Simulation summary

With HSE06 with spin–orbit coupling, we obtain for substitutional P on Si site 4 of plane 3, with 4 Si nearest neighbors, in sample 15 of an amorphous Ti<sub>0.50</sub>Si<sub>0.50</sub> contact to Si an E<sub>seg</sub> (bulk → site) of -0.57 eV and a change in n-type Schottky barrier height of -0.560 eV. With HSE06 (CP2K, on relaxed structures, arrangements: 3), we obtain for the bismuth diffusion jump along Si⁰–Si¹⁺–O in SiO<sub>2</sub>/Si(001) interface model B (entry 66, d(Si–Si) = 2.44 Å, ∠Si–O–Si = 167°) a formation energy (reference: atom in c-Si) of 1.96 eV.